{"compound": "SrCoSi", "space_group": "P4/nmm", "method": "HSE06", "lowest zone-center optical phonon frequency (negative if imaginary) [cm⁻¹]": 93.43}